First-principles data

Within PBEsol on r²SCAN geometries, Rh substituted at the Ru position in non-crystalline Ru46W28N26 (averaged over sites) (remark: not checked against measurements; a learned potential made the glass; some hops end in hardly any well; only 2 sites gave a value; sites were chosen for an easy hop of the host's atom) is found to have an Em into a neighbouring V_Ru of 0.63 eV and a vacancy-mechanism activation energy referenced to Ru self-diffusion, ΔEm − Eb with Eb positive for attraction of -0.37 eV.
Within PBEsol on r²SCAN geometries, Cu on Ru's site in amorphous Ru46W28N26 (mean over sites) (remark: not checked against measurements; a learned potential made the glass; only 1 site gave a value; sites were chosen for an easy hop of the host's atom) is found to have an Em into a neighbouring V_Ru of 0.27 eV and a vacancy-mechanism activation energy referenced to Ru self-diffusion, ΔEm − Eb with Eb positive for attraction of -0.56 eV.
Rh substituted at the Ru position in non-crystalline Ru37Ta37N26 (averaged over sites) was studied in PBEsol on r²SCAN geometries (remark: not checked against measurements; a learned potential made the glass; only 2 sites gave a value; sites were chosen for an easy hop of the host's atom), where its Em into a neighbouring V_Ru equals 1.26 eV.
Mo substituted at the Ru position in non-crystalline Ru50Zr50 (averaged over sites) was studied in r2SCAN (remark: not checked against measurements; a learned potential made the glass; sites were chosen for an easy hop of the host's atom), where its Em into a neighbouring V_Ru equals 1.12 eV.
Within PBEsol on r²SCAN geometries, Si substituted at the Ru position in non-crystalline Ru37Ta37N26 (averaged over sites) (remark: not checked against measurements; a learned potential made the glass; only 2 sites gave a value; sites were chosen for an easy hop of the host's atom) is found to have an Em into a neighbouring V_Ru of 1.21 eV.
W substituted at the Ru position in non-crystalline Ru72B28 (averaged over sites) was studied in PBEsol on r²SCAN geometries (remark: not checked against measurements; a learned potential made the glass; other atoms move most in some hops; sites were chosen for an easy hop of the host's atom), where its Em into a neighbouring V_Ru equals 0.65 eV.